Simulation summary

LDA run on Au6In in P4/mmm (remark: doubtful: the k-mesh, or the interpolation on it, may be too coarse) finished: N(E) within ~0.4 eV of E_F = 0.321 states/eV per atom
r2SCAN+SOC run on Au13Cu3 in Amm2, neutral Cu-on-Au antisite (site 1 of 7), 32-atom cell finished: N(E) within ~0.4 eV of E_F = 0.272 states/eV per atom
PBEsol+SOC run on Ru7Rh5 in P-6m2, #187, Au substitutional on Rh (next to 9 Rh and 3 Ru), dopant: Au, 20% finished: N(E) within ~0.4 eV of E_F = 1.014 states/eV per atom
LDA run on Zr3TiWSi3 in P-6c2, neutral Si interstitial, 32-atom cell finished: N(E) within ~0.4 eV of E_F = 0.536 states/eV per atom
r2SCAN+SOC run on TiSnS2Se2 in Cm (remark: doubtful: the average over energy may be far from the value at the Fermi level itself, and can even change the other way) finished: N(E) within ~0.4 eV of E_F = 0.180 states/eV per atom
r2SCAN+SOC run on LaHfAu2Ga2 in Amm2, neutral Au vacancy, 24-atom cell (remark: doubtful: the average over energy may be far from the value at the Fermi level itself, and can even change the other way) finished: N(E) within ~0.4 eV of E_F = 0.611 states/eV per atom
rVV10 run on Sb8Te3 in R-3m, #166 finished: N(E) within ~0.4 eV of E_F = 0.188 states/eV per atom
OFR2 run on Cr8N in P42/mnm, #136 finished: N(E) within ~0.4 eV of E_F = 0.952 states/eV per atom
r2SCAN run on Ta2Nb2V3C7 in R-3m, #166, Si substitutional on C (next to 6 V), dopant: Si, 14.3% finished: N(E) within ~0.4 eV of E_F = 0.551 states/eV per atom
PBEsol run on Zr4InN2 in Cmcm, #63, Zn substitutional on In, substituted fraction x = 1/4 (remark: doubtful: it relaxed to a cell whose proportions differ from the given one's by over 8%) finished: N(E) within ~0.4 eV of E_F = 0.390 states/eV per atom
PBEsol run on ZnMnAsO in P4/nmm, #129, neutral As-on-Mn antisite, 32-atom host supercell finished: N(E) within ~0.4 eV of E_F = 0.339 states/eV per atom, electron spin polarization in an energy window around E_F = 11.22 %, total magnetic moment per cell = 5.196 Bohr magnetons, maximum local spin moment = 3.593 Bohr magnetons
r2SCAN+SOC run on TaNi6Zn in P-6m2, #187 finished: N(E) within ~0.4 eV of E_F = 0.832 states/eV per atom
r2SCAN+SOC run on Zr6TiBi2 in P-62m, #189 finished: N(E) within ~0.4 eV of E_F = 0.747 states/eV per atom
r2SCAN run on PdNiZn5 in P4/mmm, #123, neutral vacant Ni site, 28-atom host supercell finished: N(E) within ~0.4 eV of E_F = 0.336 states/eV per atom
r2SCAN run on Ti3ZnC2 MAX phase, neutral vacant Ti site (6-fold site), 48-atom host supercell finished: N(E) within ~0.4 eV of E_F = 0.523 states/eV per atom
LDA run on Hf2Zr2C3 in P-1, #2, O substitutional on C (next to 3 Hf and 3 Zr), substituted fraction x = 1/12 finished: N(E) within ~0.4 eV of E_F = 0.357 states/eV per atom